| crystal | symmetry | system | functional | remark | result |
|---|---|---|---|---|---|
| hexagonal Co | P6₃/mmc | freestanding 0.43-nm-thick (10-10)-oriented thin film, 4 atomic layers, both surfaces Co-terminated and cleaved 0.71 Å above the next layer, T = 300 K, transport along [1-210] | RPBE on rescaled PBEsol geometries | not checked against measurements | ballistic conductance per unit width 8.08 G₀/nm; Sharvin conductance per unit cross section GSh/A 1.44 ×10¹⁵ S/m²; per-area ballistic conductance ratio (G/A)/(G/A)_bulk 1.35; (σ/τ)/(σ/τ)_bulk at equal constant τ 1.36; majority-spin fraction of the ballistic conductance 40 % |
| cubic PtAl | P2₁3 | freestanding 0.84-nm-thick (111)-oriented thin film, asymmetric slab of 12 atomic layers, Pt-terminated top surface cut 0.87 Å above the next Al layer, T = 300 K, transport along [10-1] | PBEsol on rescaled r2SCAN geometries | not checked against measurements | ballistic conductance per unit width 3.37 G₀/nm; Sharvin conductance per unit cross section GSh/A 0.310 ×10¹⁵ S/m²; per-area ballistic conductance ratio (G/A)/(G/A)_bulk 1.53; (σ/τ)/(σ/τ)_bulk at equal constant τ 0.788 |
| cubic Ir | Fm-3m | freestanding 0.39-nm-thick (100)-oriented thin film, d = 2 ML, current parallel to [001], T = 300 K | PBEsol + non-self-consistent spin-orbit coupling on rescaled r2SCAN geometries | not checked against measurements; the relaxation wasn't fully converged; functionals differ widely on its moments | ballistic conductance per unit width 10.1 G₀/nm; Sharvin conductance per unit cross section GSh/A 2.04 ×10¹⁵ S/m²; per-area ballistic conductance ratio (G/A)/(G/A)_bulk 1.05; (σ/τ)/(σ/τ)_bulk at equal constant τ 0.579 |
| cubic W | Im-3m | freestanding 1.12-nm-thick (110)-oriented thin film, d = 5 ML, current parallel to [1-1-1], T = 300 K | RPBE on rescaled r2SCAN geometries | not checked against measurements | ballistic conductance per unit width 16.8 G₀/nm; Sharvin conductance per unit cross section GSh/A 1.15 ×10¹⁵ S/m²; per-area ballistic conductance ratio (G/A)/(G/A)_bulk 1.34; (σ/τ)/(σ/τ)_bulk at equal constant τ 1.02 |